DFT results

Q: What does r2SCAN give for BaRh2P2 (#139)?
A: The phonon-limited resistivity at 300 K along the best direction in r2SCAN is 32.32 μΩ cm.

Q: What does r2SCAN give for HgPd2Te3 (#164)?
A: The phonon-limited resistivity at 300 K along the best direction in r2SCAN is 63.36 μΩ cm.

Q: What does r2SCAN give for Hf4InC2S (#187)?
A: The phonon-limited resistivity at 300 K along the best direction in r2SCAN is 12.80 μΩ cm, the ratio of the highest to the lowest resistivity by direction in r2SCAN is 2.85, the phonon-limited resistivity at 77 K by Ziman's formula in r2SCAN is 2.34 μΩ cm, the rise of the phonon-limited resistivity with temperature at 300 K in r2SCAN is 0.39 % per K, the Drude lifetime of the electrons at 300 K in r2SCAN is 29.5 fs and the plasma energy in r2SCAN is 3.19 eV.

Task: estimate the r2SCAN result for ZrNi2Si2 (#139).
Answer: phonon-limited resistivity at 300 K along the best direction in r2SCAN 8.62 μΩ cm, ratio of the highest to the lowest resistivity by direction in r2SCAN 1.85, phonon-limited resistivity at 77 K by Ziman's formula in r2SCAN 1.59 μΩ cm, rise of the phonon-limited resistivity with temperature at 300 K in r2SCAN 0.382 % per K, Drude lifetime of the electrons at 300 K in r2SCAN 13.8 fs and plasma energy in r2SCAN 5.35 eV

Q: What does r2SCAN give for ScGaAl3 (#65)?
A: The phonon-limited resistivity at 300 K along the best direction in r2SCAN is 9.25 μΩ cm, the ratio of the highest to the lowest resistivity by direction in r2SCAN is 1.96, the phonon-limited resistivity at 77 K by Ziman's formula in r2SCAN is 1.39 μΩ cm, the rise of the phonon-limited resistivity with temperature at 300 K in r2SCAN is 0.39 % per K, the Drude lifetime of the electrons at 300 K in r2SCAN is 15.3 fs and the plasma energy in r2SCAN is 5.00 eV.

Task: estimate the r2SCAN result for Sc3AsS2 (#71).
Answer: phonon-limited resistivity at 300 K along the best direction in r2SCAN 22.35 μΩ cm

Q: What does r2SCAN give for TaSiAs (#129)?
A: The phonon-limited resistivity at 300 K along the best direction in r2SCAN is 42.23 μΩ cm, the ratio of the highest to the lowest resistivity by direction in r2SCAN is 1.02, the phonon-limited resistivity at 77 K by Ziman's formula in r2SCAN is 5.89 μΩ cm, the rise of the phonon-limited resistivity with temperature at 300 K in r2SCAN is 0.376 % per K, the Drude lifetime of the electrons at 300 K in r2SCAN is 15.1 fs and the plasma energy in r2SCAN is 2.76 eV.

Q: What does r2SCAN give for YbNiH3 (#221)?
A: The phonon-limited resistivity at 300 K along the best direction in r2SCAN is 5.38 μΩ cm, the ratio of the highest to the lowest resistivity by direction in r2SCAN is 1, the phonon-limited resistivity at 77 K by Ziman's formula in r2SCAN is 0.49 μΩ cm, the rise of the phonon-limited resistivity with temperature at 300 K is 0.67 % per K, the Drude lifetime of the electrons at 300 K in r2SCAN is 56.6 fs and the plasma energy in r2SCAN is 4.01 eV.